Computed values

## aqueous cleavage of the Si-N bond of Si(NH2)2(OH)-NHSiH3 (a cluster model of silicon nitride) by acetic acid, plus 3 explicit H2O, etchant conc. 1 M, proceeding associatively
PBE0-D3(BJ)/SMD//B3LYP-D4 results
remark: this method missed its lab check; the change with temperature is unreliable; probably overstates the barrier, as another protonated group would leave first; ωB97M-V's Si-N barriers are far below those from measured etch rates
log10 of the Eyring rate per bond in s⁻¹ (80 °C, 1 mol/L of etchant): 3.6

## breaking of the Ga-O bond in a cluster model of Ga$_2$O$_3$, GaF$_2$(H$_2$O)-OGa(OH)$_2$(H$_2$O), by aqueous H$_2$O$_2$ along a pathway that preserves the latter's O-O bond, 3 additional explicit H₂O, etchant at 1 mol L⁻¹, path starting with binding of the new group at the metal center
PBE0-D3(BJ)/SMD//B3LYP-D4 results
remark: this method missed its lab check; the change with temperature is unreliable; the metal has fewer neighbors than in many solids, so may react far more easily than its film; the metal may hold too few waters; ωB97M-V's barriers on metals are below measured ones; forms with a further bridge, which can be much lower, were left out
log10 of the Eyring rate per bond in s⁻¹ (80 °C, 1 mol/L of etchant): 5.2

## aqueous oxidation of the Si-H bond of Si(OSiH3)(SiH3)(OH)-H (a cluster model of silicon with oxygen) by HO2⁻, microsolvated by 3 additional H2O, c(etchant) = 1 mol/L, oxidation in multiple steps
r2SCAN-D4/SMD//B3LYP-D4 results
remark: this method missed its lab check; the change with temperature is unreliable
log10 of the Eyring rate per bond in s⁻¹ (80 °C, 1 mol/L of etchant): 7.0

## the aqueous cleavage of the Si-O bond of Si(CH3)3-OSiH3 (a cluster model of a low-k organosilicate) by water (helped by acetic acid), 3 further explicit waters, etchant at 1 mol/L, direct path with no adduct
r2SCAN-D4/SMD//B3LYP-D4 results
remark: this method missed its lab check; the change with temperature is unreliable
log10 of the Eyring rate per bond in s⁻¹ (80 °C, 1 mol/L of etchant): -3.8